According to HSE06, WFeGe in No. 216 has a calculated band gap of 0.8 eV.

At the HSE06 level, BaTeF6 in P21 shows a calculated band gap of 6.2 eV.

At the DD-RSH-CAM with spin-orbit coupling level, NaMgBrCl2 in No. 62 shows a calculated band gap of 7.2 eV.

At the evGW0 level, wurtzite BN shows a calculated band gap of 7.5 eV. In experiments on BN (phase not stated), the band gap is 6.4 eV (300 K, indirect).

According to HSE06, YScNi2Sb2 in No. 115 has a calculated band gap of 0.4 eV.

According to G0W0 with spin-orbit coupling, TlNbI3Br2Cl in P1 has a calculated band gap of 1.7 eV.

According to HSE06, Na4WO5 in P-1 has a calculated band gap of 5.1 eV.

According to HSE06, Rb3ScTe3 in C2/m has a calculated band gap of 2.7 eV.